Calculated properties

r²SCAN on HSE06 geometries predicts that Ga-site Mn adjacent to Ga-site B in wurtzite GaN (P6₃mc) (charge +1, spin 3/2, about C1 symmetry, nucleus: Ga with 4 N at 1.93 to 2.00 Å, 3.11 Å from the atom with the most spin) (remark: the isotropic part lacks core polarization; in a test radical the isotropic part was over 25% off the all-electron value) has a ⁶⁹Ga isotropic hyperfine coupling of 21.8 MHz and a Ga-69 dipolar hyperfine constant A_dip (A∥ = A_iso + 2A_dip) of 1.59 MHz.